Calculated properties

According to PET-OMat-S (machine-learned potential), ordered Ta<sub>0.5</sub>Nb<sub>0.5</sub> (#25) has a formation enthalpy of 0.00 eV atom⁻¹.
According to rev-vdW-DF2, WNb<sub>3</sub>S<sub>4</sub>Se<sub>2</sub>Te<sub>2</sub> (#156) has a formation enthalpy of -0.80 eV atom⁻¹.